Cu2CoSnSe4 in Fmm2 (at 4.5 GPa) was studied in HSEsol, where its largest single-site spin moment (m_max) equals 2.320 Bohr magnetons.

tetragonal cesium rubidium manganese chloride CsRbMnCl₄ in I4mm (magnetic moments reversed on every other (110) plane) was studied in r²SCAN, where its largest single-site spin moment (m_max) equals 4.503 Bohr magnetons.

cubic cesium molybdenum fluoride Cs₃MoF₆ in Fm3̄m (at 15 gigapascals) was studied in HSE06@PBE, where its largest single-site spin moment (m_max) equals 2.412 Bohr magnetons.

Within PBE+U, monoclinic Ba₂MnAs₂O₉ in P2₁/m is found to have a largest single-site spin moment (m_max) of 3.090 Bohr magnetons.